At the HSE level, N on O's site next to N on O's site in monoclinic HfO2 in P21/c (charge +3, spin 1/2, on the O site with 3 Hf at a mean 2.08 Å and the O site with 3 Hf at a mean 2.08 Å, about C1 symmetry, nucleus: O with 4 Hf at 2.09 to 2.35 Å, 2.71 Å from the atom with the most spin) shows an isotropic hyperfine interaction with the oxygen-17 nucleus of -3.99 MHz, an electron–nuclear dipolar coupling constant T for ¹⁷O (A∥ = A_iso + 2T) of -1.55 MHz, a ¹⁷O NQCC of 0.68 MHz, an EFG asymmetry (Vxx − Vyy)/Vzz of 0.82, a N↑ − N↓ in the atom's Voronoi cell of 0.009 electrons and a l = 1 component of the spin population in the atom's PAW sphere of 0.006 electrons.

According to DD-PBE0 on HSE06 geometries, the C–Mg complex (C(O)–Mg(Si)) in α-quartz SiO2 in P3_221 (charge -1, spin 1/2, about C1 symmetry, nucleus: O with 2 Si at 1.61 to 1.63 Å, 2.88 Å from the atom with the most spin) has an isotropic hyperfine interaction with the oxygen-17 nucleus of -4.08 MHz, an electron–nuclear dipolar coupling constant T for ¹⁷O (A∥ = A_iso + 2T) of -1.89 MHz, a ¹⁷O NQCC of -4.37 MHz and a N↑ − N↓ in the atom's Voronoi cell of 0.010 electrons.